| crystal | space group | system | method | remark | result |
|---|---|---|---|---|---|
| rutile SnO2 | - | Mn(Sn) defect, charge -1, spin 2, about C2h symmetry, nucleus: Sn with 6 O at 2.01 to 2.09 Å, 3.16 Å from the atom with the most spin, mean of 2 alike | DD-PBE0 on HSE06 geometries | - | net spin within the atom's Voronoi cell 0.005 electrons |
| initially bare Mo(211), after adsorbing 4.1 S per nm² | - | 0.97 nm² cell | r²SCAN+rVV10 | r2SCAN+rVV10's magnetism here may be an artefact | mean Bader charge per added sulfur atom bonded to 4 Mo -0.98 e; mean S-Mo bond distance for added S coordinated to 4 Mo 2.503 Å |
| amorphous SiO2 with 4.1 OH per nm² | - | band of the Si-O stretch of O bonded to Ru and Si (the lower in wavenumber of 2 such; one mode per cell) at the reacting site after the step O-H* + O-Ru(EtCp)* → (O)2Ru* + EtCpH (earlier: Ru(EtCp)(dmpd) binds at O-H and loses dmpd as Hdmpd; dmpd = 2,4-dimethylpentadienyl), 1.5 nm² cell | r²SCAN+rVV10 | one small patch, and a learned potential made the glass; the product may have lower forms | ⟨d⟩ of the stretching bonds 1.607 Å; longitudinal Cartesian force constant between the bonded atoms 28.6 eV/Å² |
| BN | F-43m | Ti(B) defect, charge 0, spin 1/2, about D2d symmetry, nucleus: B with 4 N at 1.56 to 1.57 Å, 3.61 Å from the atom with the most spin, mean of 4 alike | HSE06 hybrid DFT | - | C_Q(¹¹B) -0.05 MHz; net spin within the atom's Voronoi cell 0.000 electrons |
| C-type Y2O3 | - | Zr(Y)-Si(Y), charge 0, on the Y site with 6 O at 2.25 to 2.33 Å, atom: Zr with 6 O at 2.04 to 2.25 Å, part of the defect | r2SCAN meta-GGA | - | ground-state q_Bader(Zr) 2.61 e |
| a-In-Zn-O (cation ratio In:Zn = 5:1) | - | In atom (bonded to 5 O at 2.05 to 2.38 Å), defect-free, melt-quenched sample 7 | r2SCAN meta-GGA | such values missed their lab check, which had only other elements; a learned potential made the glass | ¹¹⁵In quadrupolar coupling constant C_Q -207 MHz; η (EFG) 0.78 |
| In2O3 (Ia-3) doped with fluorine to 4.8×10²⁰ cm⁻³ (1.04% of the oxygen sites) | - | periodically repeated neutral dopants, lattice constants fixed at the undoped r2SCAN values, no SOC | TASK on r²SCAN geometries | the same calculation in HSE06 missed its lab check | Burstein–Moss shift ΔE_BM (undoped host, rigid bands, same electron concentration) 0.768 eV; electron optical mass (pristine host, rigid-band model, same carrier concentration) 0.345 m₀; unscreened plasma energy of the undoped host in the rigid-band approximation at the same electron concentration 1.38 eV |
| amorphous indium gallium zinc oxide with an atomic ratio of In:Ga:Zn = 3:2:1 | - | O atom (bonded to 1 In, 1 Ga and 2 Zn; 2.70 Å from the defect) at interstitial H (charge -1; as a hydroxyl; nearest metals Zn at 2.4 Å, Zn at 2.6 Å, Ga at 2.7 Å, In at 2.7 Å and In at 3.0 Å) | HSE06 on r²SCAN geometries | such values missed their lab check; a learned potential made the glass; metals trap two of the electrons, and in HSE06 such forms are almost never as stable as charge +1; includes a lasting rearrangement of the glass | ¹⁷O quadrupole coupling C_Q (eQV_zz/h) 2.25 MHz |